First-principles data

## amorphous Si85C15 at 2.364 g/cm³
r2SCAN results
remark: a learned potential made the glass
static dielectric constant ε0: 16.368

## a-Te50Si27Ge18Se5
r2SCAN results
remark: a learned potential made the glass
static dielectric constant ε0: 13.369

## a-Si0.69Zr0.18Al0.13O0.63N0.87
r2SCAN results
remark: a learned potential made the glass
static dielectric constant ε0: 9.976

## a-Si0.52Al0.37B0.11O0.67N0.73
r2SCAN results
remark: a learned potential made the glass
static dielectric constant ε0: 8.062

## a-In0.46Sn0.29Ga0.25O1.645
r2SCAN results
remark: a learned potential made the glass
static dielectric constant ε0: 13.999

## a-Ge49Se38Sn13
r2SCAN results
remark: a learned potential made the glass
static dielectric constant ε0: 26.698

## a-Zr0.79Hf0.21O2
r2SCAN results
remark: a learned potential made the glass
static dielectric constant ε0: 23.146

## a-La0.57Zr0.43O0.86N0.57
r2SCAN results
remark: a learned potential made the glass
static dielectric constant ε0: 29.005